fluorinated m-HfO$_2$($\bar{1}$11) slab with 18.3 F atoms per nm² of surface, surface F atom (bonded to Hf; 0.5 Å below the adsorbate-free surface's top heavy atom) beside intact adsorbed BuSH, coverage 0.76 per nm² by r2SCAN on r2SCAN+rVV10 geometries (remark: the surface is metastable, as it has a lower form; a bond of the surface opens) => F Bader charge (ground state) -0.68 e, Bader charge on core-ionised F, counting the hole's positive charge 0.04 e